Simulation summary

With ωB97M-V//ωB97X-D3(BJ), we obtain for the gas-phase dissociative ionization e⁻ + Ti(iPr)(OMe)3 → Ti(OMe)3 + iPr⁺ + 2 e⁻ (remark: not checked against measurements) a thermochemical threshold energy at 0 K of 9.25 eV.